Simulation summary

* monoclinic Lu2O3 (space group C2/m, #12), P_O (site 2 of 5), 1 in every 18 substituted: PBEsol+D3 (remark: doubtful: it includes the strain energy of another functional's geometry) substitution energy 7.74 eV
* cubic plutonium sulfide (PuS) (space group Fm-3m, #225): rVV10 calculated band gap 0.00 eV; vs measured: band gap 0.24 eV
* ScAlO3 (space group P21/m): MACE-MPA-0 (machine-learned potential) bulk modulus 141 GPa; vs measured: ScAlO3 (orthorhombic perovskite, Pnma): bulk modulus 218 GPa (298 K)
* tetragonal Nb4N3, Ir_Nb (5-fold site), 1 in every 20 substituted: PET-OMAD-S (machine-learned potential) substitution energy 3.61 eV
* tetragonal Zn5S4Se(100) (space group I-4m2, #119), 5.7 Å thick: PBEsol+D3(BJ) ionization energy 5.90 eV
* hexagonal calcium platinum phosphide (CaPtP) (space group P-6m2, #187), (11-20) face, 22.1 Å thick: vdW-DF work function 3.63 eV
* monoclinic Bi4Ca4O8IBrCl2 (space group Cm, #8): MACE-MPA-0 (machine-learned potential) volume 21.1 Å³/atom
* orthorhombic Al4CuNiWRu (space group Fmm2, #42): r2SCAN-L calculated band gap 0.00 eV
* tetragonal zirconium titanium nickel antimonide (Zr2TiNi4Sb4) (space group I-42m, #121), Pb_Sb (site 1 of 2), 1 in every 12 substituted: HSE06 (remark: doubtful: it includes the strain energy of another functional's geometry) substitution energy 1.75 eV
* Mg2Au4AgAl (space group R-3m), (11-20) surface, 11.4 Å film: HSE06 density of states within about 0.2 eV of the Fermi level 0.263 states/eV per atom
* rhombohedral magnesium boride (MgB) (space group R-3m, #166), (11-20) face, 6.2 Å thick: LDA (remark: doubtful) density of states within about 0.2 eV of the Fermi level 0.354 states/eV per atom
* monoclinic rubidium sodium zinc sulfide (RbNaZnS2) (space group C2/c, #15), V_Rb^×, 30-atom supercell, referenced to the pure elements: r2SCAN+D3(BJ) formation energy 3.61 eV